Pd4AgHg3 (space group P4/mmm, #123), (1 1 2) facet / RPBE (remark: on (112), next to Pd) / E_a(H2(g) dissociative adsorption, RPBE): 0.28 eV / DFT-RPBE transition state energy for dissociative chemisorption of H2: 0.28 eV
Co4Ge3As (space group Pm), (011) surface / RPBE (remark: on the GeAs side of (011), nearest to Co) / E_a(H2(g) dissociative adsorption, RPBE): 0.17 eV
Ni3InSnS2 (space group R-3m, #166), (0001) facet / RPBE (remark: on (0001), next to Ni) / E_a(H2(g) dissociative adsorption, RPBE): 0.96 eV / DFT-RPBE transition state energy for dissociative chemisorption of H2: 0.96 eV / E_ads(dissociated H2, adjacent fragments, RPBE): 0.70 eV
NdMo6As2S6 (space group R-3, #148), (11-20) facet / RPBE (remark: on (11−20), next to As and Mo) / E_a(H2(g) dissociative adsorption, RPBE): 0.27 eV / dissociation barrier of adsorbed H2 (RPBE): 0.50 eV / DFT-RPBE transition state energy for dissociative chemisorption of H2: 0.27 eV / E_ads(dissociated H2, adjacent fragments, RPBE): 0.27 eV
Pd2IrSbTe2 (space group Pnma, #62), (0 0 1) facet / RPBE (remark: on the first side of (001), nearest to Ir) / E_a(H2(g) dissociative adsorption, RPBE): 0.29 eV / DFT-RPBE transition state energy for dissociative chemisorption of H2: 0.29 eV
Rh7CuGe8 (space group Pm), (021) surface / RPBE (remark: on the second side of (021), next to Rh) / E_a(H2(g) dissociative adsorption, RPBE): 0.23 eV / DFT-RPBE transition state energy for dissociative chemisorption of H2: 0.23 eV / E_ads(dissociated H2, adjacent fragments, RPBE): 0.18 eV
Cu4ZnAl (space group Amm2, #38), (1 0 0) facet / RPBE (remark: on the Cu2Zn side of (100), next to Cu) / E_a(H2(g) dissociative adsorption, RPBE): 0.94 eV / DFT-RPBE transition state energy for dissociative chemisorption of H2: 0.94 eV
NbMoC (space group P4/nmm), (001) surface / RPBE (remark: on (001), next to C and Nb) / E_a(H2(g) dissociative adsorption, RPBE): 0.46 eV / dissociation barrier of adsorbed H2 (RPBE): 0.54 eV / DFT-RPBE transition state energy for dissociative chemisorption of H2: 0.46 eV / E_ads(dissociated H2, adjacent fragments, RPBE): 0.30 eV
SrLa2Y5NiBi6S2 (space group R3m, #160), (10-116) facet / RPBE (remark: on the Ni side of (1 0 −1 16), with the saddle 0.20 eV below the gas) / E_a(H2(g) dissociative adsorption, RPBE): 0.00 eV
Ni2Pt7 (space group P-31m), (0001) surface / RPBE (remark: on (0001), next to Pt) / E_a(H2(g) dissociative adsorption, RPBE): 0.20 eV / DFT-RPBE transition state energy for dissociative chemisorption of H2: 0.20 eV / E_ads(dissociated H2, adjacent fragments, RPBE): -0.21 eV
Ti7Rh10Ga3 (space group Cm, #8), (0 0 1) facet / RPBE (remark: on the first side of (001), nearest to Ti) / E_a(H2(g) dissociative adsorption, RPBE): 0.15 eV
CaPd2Si2 (space group I4/mmm, #139), (1 1 2) facet / RPBE (remark: on (112), next to Pd) / E_a(H2(g) dissociative adsorption, RPBE): 0.67 eV / DFT-RPBE transition state energy for dissociative chemisorption of H2: 0.67 eV / E_ads(dissociated H2, adjacent fragments, RPBE): 0.50 eV